compound, space group, case, method, remark, result
V_O defect in the interface region of SiO2 on Si(110), -, "z = 0.2 Å into a-SiO2 (z = 0 at interface 1), bonding neighbors: 2 Si", hybrid DFT (HSE06), one site in one model; this method missed its lab check, "isotropic part of the 29Si hyperfine tensor at the atom with the largest spin, charge state +1 -238.5 MHz"
a-InGaZnO (In:Ga:Zn = 1:3:6), -, "In atom (with a share of the trapped electrons; neighbours O at 2.17, 2.17, 2.18 and 2.35 Å; nearest metal Zn at 2.91 Å; 5.68 Å from the defect) at interstitial H (charge -1; as a hydroxyl; nearest metals Ga at 2.3 Å, Zn at 2.4 Å, Zn at 2.7 Å, Zn at 2.8 Å and In at 3.0 Å)", LAK ΔSCF on r2SCAN geometries, "not checked against measurements; a learned potential made the glass; metals trap two of the electrons, and in HSE06 such forms are almost never as stable as charge +1; without the cell's charged background, about 0.2 eV higher per unit of positive charge", In 3d binding energy relative to the average for indium in the defect-free film -0.61 eV
the gas-phase reaction SiH2Br2 → SiHBr2 + H, -, -, a collision-limit estimate on ωB97M-V//PBE0-D3(BJ) with Lindemann falloff, not checked against measurements, "log k upper limit (base 10, k in s⁻¹) at 300 °C and 100 Pa N2 -19.4"
alpha-quartz O2Si, -, "Sb-for-Si substitution, charge 0, spin 1/2, about C1 symmetry, nucleus: Si with 4 O at 1.61 to 1.62 Å, 3.34 Å from the atom with the most spin", PBEsol on HSE06 geometries, -, site spin magnetisation (Voronoi-cell integration) 0.004 electrons
tetragonal (P42/nmc) HfO2 with La on 3.12% of the cation sites and F on 1.56% of the anion sites, -, "stress-free, one quasi-random Hf31LaO63F cell", DFT (r2SCAN), the same calculation in r2SCAN+rVV10 missed its lab check, energy relative to the polar orthorhombic Pca2_1 phase 70.3 meV per formula unit
baddeleyite (O2Zr), -, "Sn_{i} migration, path: the lowest for long-range travel along one line, charge 0", DFT-PBEsol, not checked against measurements, migration energy 2.25 eV
gaseous RuOCl⁻, -, "quintet, anion of: chlorooxoruthenium", B2GP-PLYP-D3(BJ)//ωB97X-D3(BJ), -, spin-state splitting E_triplet − E_quintet (no ZPE) 0.36 eV
the transition state of the gas-phase ligand exchange IrF6 + SiH3N(CH3)2 → Ir(N(CH3)2)F5 + SiH3F, -, quartet path, ωB97X-D3(BJ), -, absolute frequency of the imaginary mode 158 cm^-1; Hirshfeld group charge Q of the atoms originating from the first reactant -0.36 e; spin density summed over the first reactant's atoms 1.97
gas-phase dissociative electron attachment e⁻ + GeCp(OH) → Ge(OH)⁻ + Cp, -, -, ωB97M-V//ωB97X-D3(BJ), not checked against measurements, thermochemical reaction threshold ΔE(0 K) 2.24 eV
the gas-phase dissociation Hdmae → (CH3)2NCHCH2OH + H, -, parent molecule: 2-dimethylaminoethanol, CCSD(T)//ωB97X-D3(BJ), not checked against measurements, bond dissociation energy at 0 K 3.92 eV
Ta(NH2)F3* isomerization to Ta(HF)(NH)F2* on ε-TaN(10-11) (N termination), -, -, harmonic transition-state theory on optB88-vdW//rev-vdW-DF2, the same calculation in rev-vdW-DF2 missed its lab check on barriers, log10 k_fwd (s⁻¹) at 200 °C -7.0; log10 k_fwd (s⁻¹) at 300 °C -3.2; log10 k_fwd (s⁻¹) at 400 °C -0.5; base-10 logarithm of the reverse reaction rate constant in s⁻¹ at 300 °C 7.7
"trimethyl(pyrrolidino)silane adsorbed on Ru(0001), with a quarter layer of O in hcp hollows (2×2)", -, "coverage 0.99 × 10¹⁴ cm⁻², molecular state", r2SCAN+rVV10, -, "Bader charge on the adsorbate (net, positive for electron loss) 0.18 e; ΔΦ_ads -1.21 eV"
c-Si, -, "substitutional Cd dopant, charge -1, spin 1/2, about Cs symmetry, nucleus: Si with 3 Si at 2.32 to 2.33 Å and 1 Cd at 2.61 Å, with the most spin", PBEsol on HSE06 geometries, sensitive to the k-mesh, site spin magnetisation (Voronoi-cell integration) 0.245 electrons
Ga-doped monoclinic Hf0.5Zr0.5O2 (P21/c) with Ga on 6.25% of cation sites and charge-compensating vacancies on 1.56% of O sites, -, "epitaxially strained to the (111) plane of the polar phase at +2% biaxial strain, in its own lowest-energy orientation, single Hf15Zr15Ga2O63 SQS", r2SCAN+rVV10, not checked against measurements, "mean static dielectric constant at fixed strain 22.4; static εzz at fixed strain, z along the film normal, the long axis at about 55° and the twofold axis at about 55° to z, and z within the obtuse angle 23.4; ε∞ (mean) 4.82; lowest principal static κ at fixed strain 19.8; intermediate principal static dielectric constant (strain-clamped) 21.2; largest principal low-frequency dielectric constant, clamped (fixed strain) 26.2"
amorphous HfO2 with 6.7 OH per nm², -, "reaction O-H* + HfCp(NMe2)3 → O-Hf(C5H5)(NMe2)2* + HNMe2 (HfCp(NMe2)3 = (cyclopentadienyl)tris(dimethylamido)hafnium) at a full inhibitor layer of butylphosphonic acid (bound by BuPO3H2 + OH* → PC4H10O3* + H2O; 3.3 per nm²), 1.19 nm² cell, gas at 10 Pa", transition-state theory on r2SCAN+rVV10, "not checked against measurements; from a constrained structure, not a true saddle; one patch of a glass that a learned potential made; with estimated vibrations", "lg(A/s⁻¹) for the forward reaction of the adsorbed reactant, T = 250 °C 8.1; log10[k(250 °C)/s⁻¹] for the adsorbed precursor state reacting -37.5"
a-InGaZnO (In:Ga:Zn = 2:2:1), -, "O atom (bonded to 2 In and 2 Zn; 2.95 Å from the defect) at interstitial H (charge +1; as a hydroxyl; nearest metals Ga at 2.3 Å, Ga at 2.5 Å, Ga at 2.5 Å, In at 2.6 Å and Zn at 3.0 Å)", LAK on r2SCAN geometries, such values missed their lab check; a learned potential made the glass, ¹⁷O C_Q -2.56 MHz
HfO2/SiO2 on a (110)-oriented silicon substrate, -, "O atom (bonded to 2 Si at 1.61 to 1.67 Å with an angle of 139°; 3.3 Å from the defect's centre; 0.7 Å into the amorphous SiO2 from the Si/SiO2 interface at the channel's upper face) at a Si dangling bond (backed by three Si, a centre of the Pb family) (charge 0; spin moment 1 μB; 0.8 Å into the Si from the Si/SiO2 interface at the channel's upper face) in a stack", PBEsol ΔSCF on HSE06 geometries, atoms' shifts narrowly missed their lab check; one small model of the interface; the mean of any spin-split line, O 1s CLS vs. the same atom with the defect absent -0.02 eV
ordered In0.75Al0.25As, P-43m, "F-for-As substitution, chemically ordered alloy", r2SCAN+rVV10 with HSE06 band edges, -, highest thermodynamically stable charge state 2 e; lowest charge state that is stable 0.00 e
Pt substituting for one W atom at a depth of 1.5 Å in W(100), -, -, r2SCAN+rVV10 on rescaled rev-vdW-DF2 geometries, the same calculation in rev-vdW-DF2 missed its lab check on pure metals, substitution energy of Pt for W relative to bulk Pt and bulk W 0.57 eV; segregation energy ΔE_seg referenced to a like site 4.6 Å beneath the surface (negative values favour this site) -0.26 eV
N on O's site in amorphous In-Ga-Zn oxide (In:Ga:Zn = 1:2:1), -, "mean over 3 sites with 1 In + 1 Ga + 2 Zn around the defect's anion, Fermi level at the conduction band minimum, against ½N2 and ½O2", hybrid DFT (HSE06), "a learned potential made the glass; not checked against measurements, and a related check on crystals missed", "defect formation energy, q = -1 3.52 eV"
"MgCp2 adsorbed on bare Ge(100), with buckled dimers (p(2×2))", -, "coverage 0.78 × 10¹⁴ cm⁻², molecular state", ωB97M-V//r2SCAN+rVV10, "the same calculation in r2SCAN+rVV10 missed its lab check; partly dissociated, with a bond stretched by over 18%", "adsorption energy, negative when adsorption is favourable -1.48 eV"
"clean NiSi(010) (Pnma setting, b the shortest axis)", -, "Cl atom (bonded to Si, and to Ni of the surface; one of 2 alike) of intact adsorbed SiMeCl3, θ = 0.89 nm⁻²", r2SCAN ΔSCF on r2SCAN+rVV10 geometries, "not checked against measurements; the thin slab distorts; the surface is metastable, as it has a lower form; at best metastable, as a reacted form is lower", "core-level Cl 2p3/2 binding-energy shift (relative to Cl bonded to Si in gaseous SiMeCl3, after adding the adsorbate-free surface's work function) -3.13 eV; initial-state part of the Cl 2p3/2 shift (relative to Cl bonded to Si in gaseous SiMeCl3, after adding the adsorbate-free surface's work function) -0.26 eV; final-state (screening) part of the Cl 2p3/2 shift (relative to Cl bonded to Si in gaseous SiMeCl3, after adding the adsorbate-free surface's work function) -2.87 eV"
low-density a-InGaZnO4 (ρ = 4.75 g/cm³), -, "Zn atom (bonded to 4 O; 2.97 Å from the defect) at interstitial H (charge +1; as a hydroxyl; nearest metals Ga at 2.6 Å, In at 2.8 Å, Ga at 2.9 Å, Zn at 3.0 Å and Zn at 3.4 Å)", LAK on r2SCAN geometries, such values missed their lab check; a learned potential made the glass, ⁶⁷Zn quadrupole coupling constant (C_Q) 32.8 MHz
adsorbed C2H4 on Ir(211), -, -, detailed balance with unit sticking on rev-vdW-DF2, this method missed its lab check on binding energies, "desorption rate constant at 200 °C, log10(k/s⁻¹) -4.3; desorption rate constant at 300 °C, log10(k/s⁻¹) -0.7; desorption rate constant at 400 °C, log10(k/s⁻¹) 1.8"